Crystal	Space group	System	Functional	Remark	Result
cubic yttrium oxide	Ia-3, #206	Hf-Ge pair (Hf$_\text{Y}$–Ge$_\text{Y}$), charge -1, spin 1/2, on the Y site with 6 O at a mean 2.28 Å and the Y site with 6 O at a mean 2.28 Å, about C1 symmetry, nucleus: O with 1 Hf at 2.05 Å and 2 Y at 2.26 to 2.27 Å, 3.18 Å from the atom with the most spin	DD-PBE0 on HSE06 geometries	-	isotropic ¹⁷O hyperfine coupling a -11.8 MHz; axial ¹⁷O hyperfine coupling b (A∥ = a + 2b) -2.58 MHz; net spin on the atom (in its Voronoi cell) 0.025 electrons
hydroxylated α-cristobalite SiO$_{2}$(101) (single silanols, 4.9 OH/nm²)	-	reaction O-H* + SiH2Me2 → O-SiHMe2* + H2 (first ligand exchange), 1.63 nm² supercell	r2SCAN+rVV10	-	highest occupied level of the slab (before the step, relative to vacuum) -8.31 eV; lowest unoccupied level of the slab (before the step, relative to vacuum) -1.59 eV; change in the cell's outward dipole (at the transition state, from the surface before the step) 0.19 e Å
clean Mo(110) surface	-	band of the wag of H bonded to Mo and Si (one mode per cell) at the reacting site after the step SiH3(NiPr2) → SiH3* + NiPr2*, cell area 1.1 nm²	rev-vdW-DF2	not checked against measurements; the product may have lower forms	infrared intensity (per cell, field normal to the surface) 0.0 km/mol
gas-phase dissociative electron attachment e⁻ + SnMe3(NiPr2) → SnMe3⁻ + NiPr2	-	-	ωB97M-V//ωB97X-D3(BJ)	not checked against measurements	thermochemical threshold energy at 0 K 1.13 eV
CoH(PF$_{3}$)$_{4}$* → CoH(PF$_{3}$)$_{3}$* + PF$_{3}$* on the (100) face of CoSi, Co/Si-terminated, with 2.6 PF$_{3}$ nm⁻² preadsorbed	-	surface cell area 1.56 nm²	rev-vdW-DF2	this method missed its lab check on clean surfaces' barriers; an earlier saddle may be higher; the clean surface's value is doubtful	energy of the transition state less that on the clean surface, both relative to the gas -0.42 eV
Cl-covered Ge(001)-2×1	-	reaction SiH4(g) + Cl* → SiH3* + HCl(g) (exchange with a surface group; the two bonds swap partners) at a surface Sn atom next to Ge, 2.56 nm² surface cell	ωB97M-V//r2SCAN+rVV10	not checked against measurements	adsorption energy before reaction (negative if bound) -0.24 eV; reaction energy (from the separated reactants to the separated products) 0.15 eV; reaction energy (from the separated reactants to the adsorbed products, before desorption) 0.01 eV; desorption energy of the gaseous product 0.15 eV
an extra Cl atom in amorphous W2N	-	in one cell, at the highest saddle of the easiest endless path, with nearby atoms W 2.40, W 2.47, W 2.49, N 2.57, W 2.57, N 2.62, N 2.66, W 2.71, W 2.95 Å away, without zero-point energy	r2SCAN	not checked against measurements; the glass itself settled at a saddle, which makes this unsure; for H in metallic glasses such barriers are mostly above the measured ones; a learned potential made the glass	activation energy of permeation (per atom, from Cl2 gas) 4.12 eV
a-InGaZnO$_{4}$ obtained at a quenching rate of 3 K ps⁻¹	-	O atom (bonded to 1 In, 1 Ga and 1 Zn; 2.86 Å from the defect) at interstitial H (charge -1; as H on metal; nearest metals In at 1.8 Å, Zn at 2.5 Å, Ga at 2.9 Å, In at 3.1 Å and Ga at 3.1 Å)	r2SCAN	not checked against measurements; a learned potential made the glass; usually not the lowest form at this charge; includes a lasting rearrangement of the glass; without the cell's charged background, about 0.2 eV higher per unit of positive charge; with the core hole its sign may differ	initial-state O 1s binding-energy shift (relative to its element's mean in the defect-free film) -0.31 eV; initial-state O 1s binding-energy shift (relative to the same atom without the defect) -0.58 eV